Calculated properties

## zinc-blende InP, potassium-for-indium substitution, charge state -2, K relaxed off-center
r2SCAN meta-GGA results
potassium–phosphorus separation (3 closest P atoms neighbouring K or its initial position): 2.95 angstrom
K–P stretching force constant for the 3 nearest P atoms among the neighbors of K and of its initial site: 2.8 eV/Å²
potassium–phosphorus separation for the 4th closest P in the combined coordination environment of K and its unrelaxed site: 3.00 angstrom
K–P bond-stretching force constant (4th closest P atom among the neighbours of K and of its original site): 2.7 eV/Å²